Simulation summary

Rb4I3BrF4 (space group Amm2); SevenNet-l3i5 (machine-learned potential); V/N 31 Å³/atom
Mn2Rh3Sb (space group P-3m1); MACE-MPA-0 (machine-learned potential) (remark: without LO-TO splitting); maximum zone-center phonon frequency (no LO-TO splitting) 217 cm-1
PtAu4Ag (space group Cmc2_1), (010) slab, slab thickness = 14.8 Å; PBEsol (remark: doubtful: this method may have relaxed the cell to another structure than the given one); near-Fermi-level density of states (DOS, window half-width ≈ 0.2 eV) 0.374 states/eV per atom
RbMgSb (space group P4/nmm), (100) slab, slab thickness = 7.3 Å; HSE06; calculated lowest direct bandgap 1.273 eV
MgPd3Au12 (space group P4/mmm), substitutional zinc on the palladium site (site 2 of 2), 1 in every 6 substituted; r2SCAN; length of lattice vector a 4.084 angstrom; cell parameter along the c axis 16.21 angstrom; average distance from the dopant site to its 12 nearest neighbors 2.868 angstrom; relative change in mean atomic volume -0.133 %
SrMg2As2 (space group P-3m1), (10-11) slab, slab thickness = 13.5 Å; HSE06; IP 4.2 eV
Ta5Pd (space group Cmmm), (100) slab, slab thickness = 9.2 Å; WC; near-Fermi-level density of states (DOS, window half-width ≈ 0.2 eV) 1.127 states/eV per atom
SrMgGe3 (space group Cmcm); HSEsol; near-Fermi-level density of states (DOS, window half-width ≈ 0.2 eV) 0.274 states/eV per atom
Ba2N (space group R-3m), (10-11) surface, 6.7 Å film; r2SCAN; work function φ 2.1 eV
BaInBi4 (space group F-43m), Sb substituting for Bi, 25% Sb; vdW-DF-cx; near-Fermi-level density of states (DOS, window half-width ≈ 0.4 eV) 0.482 states/eV per atom
Ca4Al6O13 (space group I-43m), Ti substituting for Al, 1 in 12; PBEsol (remark: doubtful); total magnetization of the cell 0.479 μ_B; largest local magnetic moment (spin contribution) 0.413 μ_B
Sc5CN4 (space group I4/m), (001) surface, 6.7 Å film; rev-vdW-DF2; work function φ 4.3 eV
Y2IrNi (space group Fm-3m), substitutional zirconium on the yttrium site, 1 in every 16 substituted; r2SCAN; length of lattice vector a 6.776 angstrom; average distance from the dopant site to its 8 nearest neighbors 2.780 angstrom; relative change in mean atomic volume -0.696 %
Sr2As (space group I4/mmm), (100) surface, 7.1 Å film; BEEF-vdW; work function φ 2.8 eV
Ba2Pt2In (space group C2/c), (100) slab, slab thickness = 10.1 Å; r2SCAN+D3(BJ)-ATM; work function φ 2.3 eV
Cu2ZnAlGa (space group Fmm2); PBEsol; V/N 14 Å³/atom
Cs2LiTlCl6 (space group Fm-3m), Na substituting for Li, 1 in 4; HSE06 (remark: doubtful: it includes the strain energy of another functional's geometry); substitution energy E_sub 0.0 eV
Mn3Co4Ga (space group I4/mmm); PBEsol; bulk modulus B_0 228 GPa
Hf4RhPd3 (space group Pm), substitutional cobalt on the palladium site (site 2 of 3), 1 in every 12 substituted; r2SCAN; near-Fermi-level density of states (DOS, window half-width ≈ 0.4 eV) 0.701 states/eV per atom
Zr2CuAuIn2 (space group P-4m2); PBEsol; V/N 21 Å³/atom
Y2Pt3CuGe4 (space group P-4m2), neutral Y-on-Pt antisite (5-fold site), 30-atom cell, from the pure elements; BEEF-vdW (remark: doubtful: it includes the strain energy of another functional's geometry); energy of formation 2.8 eV
BaLaPd2Sb2 (space group P-3m1), neutral antisite palladium on the lanthanum sublattice, 24-atom supercell, referenced to the pure elements; r2SCAN (remark: doubtful: a reported test of magnetic order or of stability may not show what is said of it); energy of formation 4.7 eV
La3CoGa3Sn2 (space group P-62m); PBEsol; lowest zone-center optical phonon frequency (negative if imaginary) 74.19 cm-1
Ag6Zn6Sn (space group C2/m), neutral silver vacancy (site 3 of 3), calculated in a cell of 26 atoms; LDA; near-Fermi-level density of states (DOS, window half-width ≈ 0.4 eV) 0.289 states/eV per atom
Ti5In3 (space group P6_3/mcm), substitutional cadmium on the indium site, 1 in every 12 substituted; MACE-MPA-0 (machine-learned potential); substitution energy E_sub 0.6 eV
Ca2PtAu (space group P21/m), (010) surface, 4.4 Å film; r2SCAN+SOC; work function φ 3.1 eV
Ti2IrGe2 (space group P4/mnc); TASK; near-Fermi-level density of states (DOS, window half-width ≈ 0.4 eV) 0.597 states/eV per atom
MgIn2SnO6 (space group R3), neutral magnesium vacancy, 40-atom supercell, referenced to the pure elements; LAK (remark: doubtful: it includes the strain energy of another functional's geometry); energy of formation 9.9 eV
Au6In3Sb2 (space group P2_1/c); r2SCAN+D3(BJ)-ATM; V/N 22 Å³/atom
NbVF6 (space group Fm-3m), Mo substituting for Nb, 1 in 4; LDA (remark: not the ground state; doubtful); substitution energy E_sub 2.2 eV
AuAg (space group P-6m2), (11-20) slab, slab thickness = 4.3 Å; WC (remark: doubtful: it includes the strain energy of another functional's geometry); surface energy 1.3 J m-2
Sc6NiPt3Cu6 (space group P-6); PET-OMat-S (machine-learned potential); polycrystalline shear modulus in the Voigt-Reuss-Hill approximation 34.59 GPa; VRH-averaged elastic modulus E 93.27 GPa; highest Gamma-point phonon wavenumber of the calculated cell 273.4 cm-1; mixing enthalpy with respect to P-62m Sc3Ni2Cu3 and P-62m Sc3Pt2Cu3 5.355 meV atom⁻¹; Hill-averaged Poisson ratio 0.348; longitudinal wave velocity of the polycrystalline aggregate 4.335 km s⁻¹